When a C atom (in CO; bonded to O, and to 2 Ru of the surface) of reacted tricarbonyl(2,3-dimethylbutadiene)ruthenium (split into C8H10O2Ru (on Al and Ru) and CO (on Ru)) on clean (110)-oriented RuAl surface (coverage 1.00 per nm²) is calculated with r²SCAN ΔSCF on r²SCAN+rVV10 geometries (remark: not checked against measurements; other products may be lower), the shift in carbon 1s binding energy, after adding the work function of the surface without adsorbates, from that of carbon bonded to oxygen and ruthenium in Ru(dmbd)(CO)₃ vapor is -2.84 eV, the initial-state part of the C 1s shift (relative to C bonded to O and Ru in gaseous Ru(dmbd)(CO)3, after adding the adsorbate-free surface's work function) is 0.05 eV and the final-state (screening) part of the C 1s shift (relative to C bonded to O and Ru in gaseous Ru(dmbd)(CO)3, after adding the adsorbate-free surface's work function) is -2.89 eV.
We ran PBEsol ΔSCF on r²SCAN+rVV10 geometries on a C atom (in C7H5O2Ru; bonded to O and Ru; one of 2 alike) of the adsorbed product of the step O-H* + RuCpEt(CO)2 → O-Ru(C5H5)(CO)2* + C2H6 on α-cristobalite SiO₂ (101) with silanol number α_OH = 4.9 nm⁻² (single silanols) (coverage 0.61 per nm²) (remark: not checked against measurements; the product may have lower forms) and found that its core-level C 1s binding-energy shift (relative to C bonded to O and Ru in gaseous RuCpEt(CO)2) is 0.74 eV.
When a C atom (bonded to 3 H and C) of intact adsorbed acetic acid on bare Ir(111) slab (coverage 0.98 per nm²) is calculated with r²SCAN ΔSCF on r²SCAN+rVV10 geometries (remark: not checked against measurements; the hole is probably overscreened in this small cell; a charge-transfer final state, so the main line may lie higher), the C 1s binding energy shift with respect to C bound to 3 H and another C in gaseous AcOH (adsorbate-free surface's work function added) is -0.31 eV and the final-state contribution ΔE_final to the C 1s BE shift from C bonded to 3 H and C in gaseous AcOH (vacuum-referenced by adding the adsorbate-free surface's work function) is -1.69 eV.
When a C atom (in C4H9O; bonded to 2 H and 2 C; one of 2 alike) of reacted butanal (turned into C4H9O (with H from the slab, on Si)) on Si(100)-(2×1), with one H on each dimer atom (coverage 0.85 per nm²) is calculated with r²SCAN ΔSCF on r²SCAN+rVV10 geometries (remark: not checked against measurements; other products may be lower), the core-level C 1s binding-energy shift (relative to C bonded to 2 H and 2 C in gaseous butanal, 1.52 and 1.52 Å from its heavy neighbours) is -1.65 eV, the initial-state part of the C 1s shift (relative to C bonded to 2 H and 2 C in gaseous butanal, 1.52 and 1.52 Å from its heavy neighbours) is -0.11 eV and the final-state (screening) part of the C 1s shift (relative to C bonded to 2 H and 2 C in gaseous butanal, 1.52 and 1.52 Å from its heavy neighbours) is -1.54 eV.
We ran r²SCAN ΔSCF on r²SCAN+rVV10 geometries on a C atom (bonded to 3 H and C; one of 2 alike) of intact adsorbed acetylacetone (enol) on fluorinated (1̄11) surface of monoclinic HfO₂ with 18.3 F atoms per nm² (coverage 0.76 per nm²) (remark: not checked against measurements; the surface is metastable, as it has a lower form; a bond of the surface opens) and found that its ΔE_B(C 1s) relative to C bound to 3 H and C (non-H neighbor at 1.50 Å) in the free Hacac molecule is 1.45 eV, its initial-state part of the C 1s shift (relative to C bonded to 3 H and C in gaseous Hacac, 1.50 Å from its heavy neighbour) is 2.36 eV and its final-state (screening) part of the C 1s shift (relative to C bonded to 3 H and C in gaseous Hacac, 1.50 Å from its heavy neighbour) is -0.91 eV.
We ran r²SCAN ΔSCF on r²SCAN+rVV10 geometries on a C atom (in C4H12N2Si; bonded to 3 H and N; C-N 1.48 Å; one of 2 alike) of reacted SiH2(NMe2)2 (split into C4H12N2Si (on O and Ru) and 2 × H (on Ru)) on (2×2)-O_hcp/Ru(0001) at θ_O = 0.25 (coverage 0.99 per nm²) (remark: not checked against measurements; other products may be lower) and found that its core-level C 1s binding-energy shift (relative to C bonded to 3 H and N in gaseous SiH2(NMe2)2, after adding the adsorbate-free surface's work function) is -0.89 eV, its initial-state part of the C 1s shift (relative to C bonded to 3 H and N in gaseous SiH2(NMe2)2, after adding the adsorbate-free surface's work function) is 1.41 eV and its final-state (screening) part of the C 1s shift (relative to C bonded to 3 H and N in gaseous SiH2(NMe2)2, after adding the adsorbate-free surface's work function) is -2.30 eV.
When a C atom (bonded to 3 H and C; C-C 1.52 Å; one of 2 alike) of intact adsorbed GaEt3 on O-covered Mo(110) (0.50 ML, threefold sites, 2×1) (coverage 0.89 per nm²) is calculated with r²SCAN ΔSCF on r²SCAN+rVV10 geometries (remark: not checked against measurements; at best metastable, as a reacted form is lower), the ΔBE (C 1s, adsorbate-free surface WF added) vs. C bonded to 3 H and C in TEGa gas is -1.43 eV, the initial-state part of the C 1s shift (relative to C bonded to 3 H and C in gaseous GaEt3, after adding the adsorbate-free surface's work function) is 0.70 eV and the final-state (screening) part of the C 1s shift (relative to C bonded to 3 H and C in gaseous GaEt3, after adding the adsorbate-free surface's work function) is -2.13 eV.
When a C atom (in C7H9Ru; bonded to 3 C and Ru) of the adsorbed product of the step O-H* + Ru(EtCp)2 → O-Ru(EtCp)* + EtCpH on hydroxylated α-Al2O3(0001), with 15.3 bridging OH per nm² (coverage 0.73 per nm²) is calculated with PBEsol ΔSCF on r²SCAN+rVV10 geometries (remark: not checked against measurements; the product may have lower forms), the core-level C 1s binding-energy shift (relative to C bonded to 3 C and Ru in gaseous Ru(EtCp)2) is -1.20 eV.